DFT (LDA) gives HfZr3C4 (Pm-3m) (remark: doubtful: it includes the strain energy of another functional's geometry) a ΔEf of -0.95 eV per atom.

DFT-PBEsol gives tetragonal In3P2Sb (I-4m2) a ΔEf of -0.11 eV per atom.